DFT results

Formula  Space group  Method  Volume per atom [A^3/atom]
Tl$_{2}$Cu$_{6}$Zn$_{2}$Te$_{9}$  Immm, No. 71  DFT (r2SCAN)  26.4